Ca<sub>2</sub>Ni<sub>7</sub> (space group R-3m, No. 166); r²SCAN; bulk modulus 122 GPa
Mg<sub>3</sub>Mo<sub>3</sub>O<sub>8</sub> (space group P2<sub>1</sub>, No. 4); r2SCAN+U; bulk modulus 150 GPa